First-principles data

Within HSE06 on r2SCAN geometries, an O atom (bonded to 4 Zn at 1.92 to 2.11 Å) in amorphous gallium-zinc oxide (1:2 Ga:Zn) (defect-free, quenched sample 7) (remark: such values missed their lab check; a learned potential made the glass) is found to have a quadrupole coupling C_Q of ¹⁷O of 1.75 MHz.
an O vacancy near the interface of Si2N2O on Si(001) (0.3 Å into the amorphous Si2N2O from interface 1, at a site bonded to 2 Si) was studied in DFT-r2SCAN (remark: one site in one model; one charge is only metastable; includes a wider rearrangement of the stack; the carrier is trapped on other atoms nearby; the same calculation in HSE06 missed its lab check), where its transition level above valence band of Si (+1/0) equals -0.16 eV.
Within rev-vdW-DF2//r2SCAN+rVV10, the reaction Zr-O-H* + InMe3 → Zr-O-InMe2* + CH4 (next cycle's ligand exchange; following O-H* + ZrCl4 → O-ZrCl3* + HCl and then O-ZrCl3* + H2O → O-ZrCl2(OH)* + HCl and then O-ZrCl2(OH)* + H2O → O-ZrCl(OH)2* + HCl and then O-ZrCl(OH)2* + H2O → O-Zr(OH)3* + HCl; the grafted Zr is bonded to one O and one OH of the surface) on (101) surface of α-cristobalite SiO<sub>2</sub> with 4.9 Q³ silanols per nm² (1.63 nm² cell) (remark: not checked against measurements; other bonds change too) is found to have a reaction energy (from the separated reactants to the separated products) of -1.65 eV, a reaction energy (from the separated reactants to the adsorbed products, before desorption) of -1.75 eV and a desorption energy of the gaseous product of 0.10 eV.
A C atom (bonded to O and Ni, and to Ni of the surface; one of 2 alike) of intact adsorbed Ni(CO)4 on bare NiSi(010), in the setting Pnma, whose b is the shortest axis (coverage 0.89 per nm²) was studied in r2SCAN+rVV10 (remark: the thin slab distorts; the surface is metastable, as it has a lower form; partly dissociated, with a bond stretched by over 18%; at best metastable, as a reacted form is lower), where its bond length C-O equals 1.16 Å, its bond length C-Ni equals 1.99 Å, its bond length C-Ni (to the surface) equals 1.86 Å and its height above the adsorbate-free surface's top heavy atom equals 2.1 Å.
MoCl<sub>5</sub>(NH<sub>2</sub>) → MoCl<sub>5</sub> + NH<sub>2</sub> (gas phase) was studied in CCSD(T)//ωB97X-D3(BJ) (remark: not checked against measurements; some of this molecule's thresholds have a large triples correction), where its bond dissociation energy at 0 K equals 1.62 eV.
The etch step (*Ge)GeH2F + H2O(g) → *GeH + GeH2F(OH)(g) (H2O breaking the last Ge-Ge back bond) on hydrogen-terminated germanium (111) with one Ge-H bond per top-layer atom (1.25 nm² cell) was studied in r2SCAN+rVV10, where its zero-point correction to the activation barrier (from the adsorbed state) equals -0.08 eV, its zero-point correction to the transition-state energy (relative to the separated reactants) equals 0.01 eV, its zero-point correction to the adsorption energy before reaction equals 0.08 eV and its zero-point correction to the reaction energy (from the separated reactants to the separated products) equals -0.02 eV.
An O atom (of a hydroxyl; neighbours Zn at 1.93 Å (which has 5 O), In at 2.08 Å (6 O); H at 0.996 Å; 1.0 Å from the defect) at interstitial H (charge +1; as a hydroxyl; nearest metals In at 2.6 Å, In at 2.6 Å, Zn at 2.7 Å, In at 2.8 Å and In at 3.3 Å) in non-crystalline In–Ga–Zn oxide with [In]:[Ga]:[Zn] = 10:1:1 was studied in DFT-r2SCAN (remark: not checked against measurements; a learned potential made the glass; without the cell's charged background, about 0.2 eV higher per unit of positive charge; with the core hole its sign may differ), where its initial-state O 1s binding-energy shift (relative to its element's mean in the defect-free film) equals 0.18 eV and its initial-state O 1s binding-energy shift (relative to the same atom without the defect) equals 0.67 eV.
Within rev-vdW-DF2, the band of the bend of NH bonded to two Si (2 modes per cell) at the reacting site before the step Ru(chd)(CO)3 → Ru(chd)(CO)2* + CO (chd = 1,3-cyclohexadiene) on β-Si3N4(0001) with 6.0 NH2 and 6.0 NH per nm² (1.5 nm² cell) (remark: such values missed their lab check in r2SCAN+rVV10) is found to have a harmonic wavenumber (intensity-weighted mean) of 1191 cm-1.
An N atom (in C6H16HfN2; bonded to 2 C and Hf; accepting an H bond from O) of the adsorbed product of the step O-H* + O-Hf(NEtMe)3* → (O)2Hf(NEtMe)2* + HNEtMe (earlier: Hf(NEtMe)4 binds at O-H and loses NEtMe as HNEtMe) on surface-hydroxylated m-ZrO<sub>2</sub>(-111) (4.5 OH_br/nm²) (coverage 0.75 per nm²) was studied in r2SCAN+rVV10 (remark: the product may have lower forms), where its bond length N-C equals 1.46 Å, its bond length N-Hf equals 2.05 Å, its hydrogen-bond length from H to its acceptor (accepted from O) equals 2.08 Å and its height above the adsorbate-free surface's top heavy atom equals 2.1 Å.
A Li<sub>Al</sub> center in AlN (net spin 3 μB at charge +1 and 2 μB at charge 0, in a metastable form at charge 0) was studied in DFT-r2SCAN (remark: the spin is unsure), where its mass-weighted displacement ΔQ between the charge states (+1/0) equals 1.12 amu^½ Å and its largest displacement of an atom between the charge states (+1/0) equals 0.12 Å.
The etch step (*Si)(*SiH)2SiBr + HBr(g) → (*SiH)2SiBr2 + *SiH (HBr breaking the Si-Si back bond) on hydrogen-terminated silicon (110) with one Si-H bond per top-layer atom (1.25 nm² cell) was studied in transition-state theory on HSE06-D3(BJ)//r2SCAN+rVV10 with a ωB97M-V cluster correction (remark: r2SCAN+rVV10 missed its lab check on barriers), where its log10 of the rate of crossing the barrier in s⁻¹ (from the gas at 1 Torr, per free site, 25 °C) equals -35.2, its log10 of the rate of crossing the barrier in s⁻¹ (from the gas at 1 Torr, per free site, 250 °C) equals -18.7, its log10 of the rate of crossing the barrier in s⁻¹ (from the gas at 1 Torr, per free site, 600 °C) equals -9.7, its log10 of the rate constant of crossing the barrier in s⁻¹ (from the adsorbed state, 25 °C) equals -28.7 and its log10 of the rate constant of crossing the barrier in s⁻¹ (from the adsorbed state, 250 °C) equals -10.9.
A freestanding NW (wire axis ∥ [100], D = 1.34 nm) of Ru<sub>2</sub>Al<sub>3</sub> (space group I4/mmm, tetragonal) (32 atoms per repeat, as Al19Ru13) was studied in DFT-r2SCAN (remark: magnetic here, unlike the bulk, perhaps spuriously; its moments gain little, and may vanish with more k-points; another spin state competes), where its largest atomic magnetic moment equals 0.25 μB, its lowest atomic magnetic moment (negative if opposed to the largest) equals -0.22 μB and its net sum of the atomic magnetic moments (per 32-atom cell) equals 0.02 μB.